## La2NiAl4Ge2 (I4/mmm), +1.2% biaxial strain in the (100) plane
DFT-r2SCAN results
computed electronic band gap: 0.00 eV

## ZrMn<sub>6</sub>GaPb<sub>5</sub> (P-6m2)
HSE12s results
remark: not the ground state
computed electronic band gap: 0.00 eV